First-principles data

Crystal & Method & Remark & Harmonic free energy of adsorption at 10 Pa and 200 °C [eV] & Harmonic free energy of adsorption at 10 Pa and 300 °C [eV] & Harmonic free energy of adsorption at 10 Pa and 400 °C [eV] \\
\hline
CH3CH2CH3 adsorbed on Al-terminated D023-ZrAl3(110) & rev-vdW-DF2 & this method missed its lab check on binding energies & 0.77 & 0.98 & 1.19 \\